DFT results

Task: estimate the r²SCAN result for Rb3KThSe4 (rubidium potassium thorium selenide) (P1) (remark: doubtful).
Answer: direction-averaged hole mass m_h (harmonic mean) 1.492 m_0